Compound, Functional, Lattice parameter a [Å], Length of lattice vector c [Å], ρ_calc [g/cm³], ⟨dNN⟩ [Å], Minimum distance between any two atoms [Å], expt.
WC-type tantalum(IV) carbide, PBEsol, 3.023, 2.860, 14.16, 2.256, 2.256, "TaC (rock salt, Fm-3m): density = 14800 kg/m³"